Calculated properties

With rSCAN, we obtain for BaCuZnAs₂ in I-4m2 a mean atomic volume of 21.8 Å³ per atom. Calculations on LiVTe2 in P63/mmc (-1% biaxial strain in the (0001) plane) with B1WC yield a calculated minimum direct band gap of 1.150 eV, an energy relative to the unstrained structure of 1.992 meV atom⁻¹ and a mean in-plane stress σ∥ (positive = tensile) of -1.358 GPa.